{"compound": "Sr4Cu3Ga", "space_group": "Pmm2", "method": "r²SCAN", "density of states within about 0.4 eV of the Fermi energy [states/eV per atom]": 0.649}